First-principles data

With rev-vdW-DF2, we obtain for a 2D form of HfZrS2Se2 [Cm] (number of layers: 1) (remark: doubtful: it includes the strain energy of another functional's geometry) an E_form of -1.5 eV/atom.

With DFT-LDA, we obtain for Mn4PdNi5 [Pmmm] (remark: doubtful: it includes the strain energy of another functional's geometry) an E_form of 0.2 eV/atom.

Calculations on La3Y5Ge3Se5 [Cm] with r²SCAN (remark: doubtful: it includes the strain energy of another functional's geometry) yield an E_form of -1.8 eV/atom.

Calculations on MgZnGaPN4 [Pc] with HSE yield an E_form of -0.7 eV/atom.